Calculated properties

According to PBEsol+DMFT, monoclinic Na2 Ni1 O3 (space group #12) has a highest long-lived on-site d-electron moment in the paramagnetic (PM) phase of 0.000 Bohr magnetons and a highest instantaneous on-site magnetic moment of the d electrons of 1.198 Bohr magnetons.

According to PBEsol+DMFT, tetragonal Co2 Ga1 Ta1 (space group #123) has a highest long-lived on-site d-electron moment in the paramagnetic (PM) phase of 0.399 Bohr magnetons, a highest instantaneous on-site magnetic moment of the d electrons of 1.466 Bohr magnetons and a mass enhancement m*/m of 1.610.